Computed values

| crystal | symmetry | system | functional | remark | result |
|---|---|---|---|---|---|
| near-interface V_O in a SiO2/Si3N4 stack | - | 4.1 Å into the amorphous SiO2 from interface 2, at a site bonded to 2 Si | HSE06 | one site in one model; not converged with the cell's size; this method missed its lab check; includes rebonding | ΔQ = (Σ m_i ΔR_i²)^½ between charge states +1 and -1 8.0 amu^½ Å |
| perovskite GdScO3 | - | (001) film at 0% biaxial strain, space group Pnma, pseudocubic axes a ≤ b | PBEsol on r²SCAN+rVV10 geometries | not checked against measurements; functionals give different space groups | average gadolinium Born charge along a 4.05 e; average Born effective charge of Gd along the b axis 3.51 e; site-averaged BEC of Gd along c 4.05 e; average scandium Born charge along a 4.09 e; average Born effective charge of Sc along the b axis 3.94 e; site-averaged BEC of Sc along c 4.08 e |
| extra Ga atom in organosilicate glass (SiCOH) with CH2 as a quarter of its bridges | - | charge +1, mean over cells | DD-PBE0 on r²SCAN geometries | not checked against measurements; the glass is a bond-switching model | migration barrier over 10 Å from the lowest-energy site 0.75 eV |
| GaN | P63mc | Mn on Ga's site at the inversion domain boundary of the type IDB* on (10-10), charge -1 | r2SCAN | not checked against measurements | E_seg at the site nearest the fault plane, negative for binding -0.081 eV |